According to r²SCAN, a (100)-oriented surface of Sr4Sb2N [I4/mmm] (12.6 Å slab) has a ⟨dNN⟩ of 2.836 Å, a film thickness measured between the outermost atomic centers of 10.35 Å and a smallest interatomic separation of 2.505 Å. According to r²SCAN, the (100) surface of CdSn4Se5 [I4/m] (9.3 Å film) has a ⟨dNN⟩ of 2.733 Å, a film thickness measured between the outermost atomic centers of 8.697 Å and a smallest interatomic separation of 2.702 Å. At the r²SCAN level, a (010)-oriented surface of V5Cu [Cmmm] (12.0 Å slab) shows a ⟨dNN⟩ of 2.464 Å, a film thickness measured between the outermost atomic centers of 9.995 Å and a smallest interatomic separation of 2.402 Å. According to r²SCAN, the (010) surface of Ti4In [Immm] (5.8 Å film) has a ⟨dNN⟩ of 2.796 Å, a film thickness measured between the outermost atomic centers of 4.229 Å and a smallest interatomic separation of 2.728 Å.